rev-vdW-DF2 predicts that the reaction Si2H6* + Cl* → SiH3SiH2* + HCl* on Si-terminated PtSi(011) (axes b < a < c) precovered with 6.3 Cl per nm² (1.58 nm² cell) (remark: the barrier may be too high, as the path starts above the reactants' lowest state; the surface itself rearranges; the layer rearranges into a higher form than its reference, and a lower one may exist) has a Si-H distance in the transition state (breaking bond) of 1.83 Å, a H-Cl distance in the transition state (forming bond) of 1.76 Å, a magnitude of the transition state's imaginary frequency (rigid slab) of 779 cm-1, a net Bader charge on the adsorbate in the transition state of -0.18 e and a zero-point correction to the forward barrier of -0.10 eV.